DFT results

Cu2In2SeS3 in C2 was studied in r2SCAN meta-GGA, where its ion-clamped dielectric constant (r²SCAN) equals 9.81.
CIF3 in Cmce was studied in r2SCAN meta-GGA, where its ion-clamped dielectric constant (r²SCAN) equals 2.49.
In$_2$CuPS$_2$ in I$\bar{4}$m2, no. 119 was studied in r2SCAN meta-GGA, where its ion-clamped dielectric constant (r²SCAN) equals 9.87.
HoKSe$_2$ in R$\bar{3}$m, no. 166 was studied in r2SCAN meta-GGA, where its ion-clamped dielectric constant (r²SCAN) equals 5.03.
Nb$_2$Mg$_4$O$_9$ in P$\bar{3}$c1, no. 165 was studied in r2SCAN meta-GGA, where its ion-clamped dielectric constant (r²SCAN) equals 3.80.
Within r2SCAN meta-GGA, chalcopyrite SnCdP$_2$ is found to have an ion-clamped dielectric constant (r²SCAN) of 10.57. When SnCdP2 (I-42d) is measured, the electronic permittivity is 10 (chalcopyrite, 300 K, unpolarized, infrared).
VMg$_2$O$_4$Br in Pbcm, no. 57 was studied in r2SCAN meta-GGA, where its ion-clamped dielectric constant (r²SCAN) equals 3.30.
Within r2SCAN meta-GGA, HfBa$_2$O$_4$ in I4/mmm, no. 139 is found to have an ion-clamped dielectric constant (r²SCAN) of 4.07.